Crystal  Space group  Theory  Remark  Highest zone-center phonon frequency [cm-1]
Ti2S4Br3Cl  P1  r²SCAN+D3(BJ)  without LO-TO splitting  595